DFT results

formula & space group & system & functional & remark & result \\
\hline
the reaction Ni(EtCp)2* → Ni(EtCp)* + (EtCp)* on Al-terminated NiAl(100) & - & - & rev-vdW-DF2 & DFT didn't follow the whole path & breaking Ni-C bond distance at the TS 2.15 angstrom; TS imaginary mode frequency with a frozen slab (absolute value) 39 1/cm; total net Bader charge of the adsorbed species in the TS geometry -1.97 e; ΔZPE‡ (forward) -0.13 eV \\
scandium ad-atom on a single freestanding sheet of 2H-phase MoTe₂ & - & - & dielectric-dependent range-separated hybrid r2SCAN & such values missed their lab check & (+2/+1) CTL above the VBM 0.29 eV; (+2/+1) CTL below the CBM 1.61 eV; Fermi-level position of the +2/+1 charge-state transition, with the vacuum level as zero -5.11 eV \\
amorphous Al₂O₃ with OH (rearranged, 0.9 HCl adsorbed per nm²) & - & reaction HCl(g) → HCl(surface, split or whole), 1.11 nm² supercell & r2SCAN+rVV10 & not checked against measurements; a rebuilt layer, which a real surface needn't reach; one patch of a glass that a learned potential made & integral reaction energy at this coverage, averaged from zero coverage -1.72 eV \\
dissociation of adsorbed SiClOCH₃ into adsorbed SiOCH₃ and adsorbed Cl on the Si-terminated (021) surface of ZrSi₂ (c < a < b setting) & - & - & rev-vdW-DF2 & not checked against measurements & Δ_rE for separately adsorbed species -0.75 eV \\
freestanding (101)-oriented tetragonal Hf₀.₅Zr₀.₅O₂ (P42/nmc) thin film with a thickness of 5 cation layers & - & indexing cell 3.6 × 3.6 × 5.2 Å, alternate-plane Hf/Zr order, substitution per face: 4 NH for O per 45 Å² & LDA on r2SCAN+rVV10 geometries & not checked against measurements; the bare film is only metastable & ΔE_rxn of the bare slab with NH₃, evolving H₂O, per O exchanged for NH (negative if exothermic) 0.980 eV \\
α-cristobalite SiO2(101) with 4.9 single silanols per nm² & - & gain peak (mostly the symmetric C-H stretch of CH3 bonded to C) in the infrared difference spectrum (after less before, reacting groups only, field normal to the surface, 20 cm-1 line width) of the step O-SiMe3* + [AlMe2(OiPr)]2 → O-Al2Me3(OiPr)2* + SiMe4 (earlier: SiMe3(NMe2) binds at O-H and loses NMe2 as HNMe2), 1.6 nm² cell & r2SCAN+rVV10 & such values missed their lab check in r2SCAN+rVV10; the product may have lower forms & band position (harmonic approximation) 3022 1/cm \\
bare Pd(111) & - & surface Pd atom (bonded to 9 Pd, and to Br of the adsorbate; level with the adsorbate-free surface's top heavy atom; one of 3 alike) beside reacted HBr (split into Br (on Pd) and H (on Pd)), coverage 0.95 per nm² & r2SCAN+rVV10 & other products may be lower & shortest Pd-Pd bond distance 2.70 angstrom; longest Pd–Pd bond 2.89 angstrom; length of the Pd-Br bond to the adsorbed species 2.54 angstrom \\
WF₆* → WF₅* + F* on the Si-terminated tetragonal WSi₂(112) surface with 4.8 CH₃/nm² preadsorbed & - & supercell area of 1.24 nm² & r2SCAN+rVV10//rev-vdW-DF2 & the same calculation in rev-vdW-DF2 missed its lab check on clean surfaces' barriers; the layer rearranges into a higher form than its reference, and a lower one may exist; DFT didn't follow the whole path & reaction barrier measured from the adsorbed reactant 1.90 eV; apparent activation barrier, referenced to the gas-phase reactant 1.37 eV \\
hexagonal La2O3 & P-3m1 & N on O's site next to N on O's site, charge +3, at a 4-fold site of O, C2h symmetry, local vibrational mode: the only one, mainly a stretch of N-N & PBEsol at r2SCAN's lattice & its lab check passed, but had no case like this & harmonic wavenumber ν̃ 1840 1/cm \\
an extra F atom in amorphous Ta50C25N25 & - & mean over cells & DFT-r2SCAN & not checked against measurements; a site's energy may be too low, if the glass itself settled; a most stable site has a host atom moved to another place, and a lower one may have been missed; an unconverged hop may be higher; the glass itself settled at a site, which makes this unsure; a learned potential made the glass & zero-point vibrational correction to E_a for diffusion 0.00 eV \\
layered hexagonal (held flat) GaN with Zn on 8.33% of the cation sites and Ti on 8.33% of the cation sites & - & clamped to the wurtzite phase's (0001) plane at 0% biaxial strain, one quasi-random Ga40Zn4Ti4N48 cell & DFT-PBEsol & not checked against measurements & ΔE relative to the wurtzite film 441.0 meV per formula unit \\
Zn in place of one Ru atom 2.1 Å below the Al/Ru-terminated RuAl(110) surface & - & - & BEEF-vdW on rescaled rev-vdW-DF2 geometries & the same calculation in rev-vdW-DF2 missed its lab check on pure metals & Zn_Ru defect formation energy with chemical potentials from solid Zn and solid Ru 0.36 eV; impurity segregation energy, E(this site) − E(same site type 4.2 Å deep) -0.25 eV \\
(001)-oriented monoclinic HfO₂ on amorphous SiO₂ & - & O atom (bonded to 1 Si at 1.61 Å and 1 Hf at 2.00 Å with an angle of 130°; 4.9 Å from the defect's centre; 0.8 Å into the amorphous SiO2 from the interface) at an O vacancy with added 2 H (charge +2; 0.1 Å into the monoclinic HfO2 from the interface) in a stack & r2SCAN ΔSCF on HSE06 geometries & atoms' shifts narrowly missed their lab check; one small model of the interface & ΔE_B(O 1s) relative to the same atom in the defect-free system 0.48 eV \\
bare In₀.₅Ga₀.₅As(110) following chlorine adsorption, 12.3 × 10¹⁴ cm⁻² Cl added & - & 1.46 nm² supercell & RPBE//r2SCAN+rVV10 & a rebuilt layer, which a real surface needn't reach; r2SCAN+rVV10 missed its lab check on level shifts; the alloy is an ordered stand-in & E_vac(modified) − E_vac(unmodified), each relative to the potential deep in the slab 1.59 eV \\
the reaction SiH2Br2* → SiH2Br* + Br* on Si-terminated HfSi(210) (axes b < c < a) & - & - & harmonic transition-state theory on r2SCAN+rVV10//rev-vdW-DF2 & the same calculation in rev-vdW-DF2 missed its lab check on barriers; it probably has a faster way to split & log10 of the forward rate constant in s⁻¹ at 200 °C 10.5; log10 of the forward rate constant in s⁻¹ at 300 °C 10.8; log10 of the forward rate constant in s⁻¹ at 400 °C 11.0; log10 k_b (s⁻¹ per site, unit coverages) at 300 °C 5.9; log10 of the fraction of gas-phase collisions with the surface that lead to reaction at 300 °C 0.0 \\
reaction Rh(C2H4)2(acac)* → Rh(C2H4)2* + acac* on Rh(111) precovered with 15.9 Zn per nm² & - & 1.57 nm² cell, acac: acetylacetonate & harmonic transition-state theory on optB88-vdW//rev-vdW-DF2 & the same calculation in rev-vdW-DF2 missed its lab check on clean surfaces' barriers; DFT didn't follow the whole path; may be too fast, as any rise to the separated fragments isn't counted & log10 of the forward rate constant in s⁻¹ at 200 °C 5.4; log10 of the forward rate constant in s⁻¹ at 300 °C 6.5; log10 of the forward rate constant in s⁻¹ at 400 °C 7.4; log10 of the fraction of gas-phase collisions with the surface that lead to reaction at 300 °C -2.8 \\